DFT results

Formula; Case; Theory; Remark; Result
amorphous InGaZnO4 with a low mass density of 5.24 g cm⁻³; "In atom (bonded to 5 O; 3.47 Å from the defect) at interstitial H (charge +1; as a hydroxyl; nearest metals In at 2.6 Å, In at 2.6 Å, In at 2.9 Å, Ga at 3.1 Å and In at 3.1 Å)"; LAK on r²SCAN geometries; "such values missed their lab check, which had only other elements; a learned potential made the glass"; ¹¹⁵In NQCC (C_Q) -282 MHz
a-InGaZnO (In:Ga:Zn = 10:1:1); In atom (bonded to 6 O at 2.09 to 2.31 Å), non-defective cell, melt-quench realization 1; r²SCAN with semicore states; "such values missed their lab check, which had only other elements; a learned potential made the glass; the sign means little, as η is near 1"; ¹¹⁵In NQCC (C_Q) 66 MHz
a-InGaZnO (In:Ga:Zn = 4:1:1); In atom (bonded to 5 O at 2.03 to 2.41 Å), non-defective cell, melt-quench realization 3; HSE06 on r²SCAN geometries; "such values missed their lab check, which had only other elements; a learned potential made the glass"; ¹¹⁵In NQCC (C_Q) -344 MHz
a-InGaZnO (In:Ga:Zn = 2:1:2); "In atom (neighbours O at 2.03, 2.19, 2.23, 2.33 and 2.42 Å; H at 1.88 Å; nearest metal Ga at 2.96 Å; 1.88 Å from the defect) at an O vacancy holding one H (charge -1; as H on metal; the missing O was bonded to 3 In and 1 Ga; nearest metals Ga at 1.6 Å, In at 2.2 Å, In at 2.4 Å, In at 2.5 Å and Ga at 3.4 Å)"; LAK on r²SCAN geometries; "such values missed their lab check, which had only other elements; a learned potential made the glass; the structure isn't a minimum in HSE06; it may ionize in a larger cell; metals trap two of the electrons, and in HSE06 such forms are almost never as stable as charge +1"; "¹¹⁵In NQCC (C_Q) -175 MHz; quadrupole asymmetry parameter η 0.51"
In-Ga-O in the amorphous phase (In:Ga at. ratio 3:1); In atom (bonded to 5 O at 2.07 to 2.30 Å), non-defective cell, melt-quench realization 4; r²SCAN; "such values missed their lab check, which had only other elements; a learned potential made the glass"; "¹¹⁵In NQCC (C_Q) 295 MHz; quadrupole asymmetry parameter η 0.33"
amorphous In-Ga-Zn oxide (In:Ga:Zn = 1:1:2); "In atom (bonded to 5 O; 2.95 Å from the defect) at an O vacancy holding two H (charge 0; as two H on metals; the missing O was bonded to 1 In and 3 Zn; nearest metals Zn at 1.8 Å, In at 2.1 Å, Zn at 2.1 Å, Zn at 2.6 Å and Zn at 3.5 Å)"; r²SCAN; "such values missed their lab check, which had only other elements; a learned potential made the glass"; "¹¹⁵In NQCC (C_Q) 245 MHz; quadrupole asymmetry parameter η 0.64"
a-InGaZnO (In:Ga:Zn = 1:3:2); In atom (bonded to 5 O at 2.08 to 2.24 Å), non-defective cell, melt-quench realization 2; HSE06 on r²SCAN geometries; "such values missed their lab check, which had only other elements; a learned potential made the glass"; ¹¹⁵In NQCC (C_Q) 346 MHz
In-Ga-O in the amorphous phase (In:Ga at. ratio 2:1); In atom (bonded to 6 O at 2.02 to 2.62 Å), non-defective cell, melt-quench realization 2; r²SCAN; "such values missed their lab check, which had only other elements; a learned potential made the glass"; "¹¹⁵In NQCC (C_Q) 257 MHz; quadrupole asymmetry parameter η 0.32"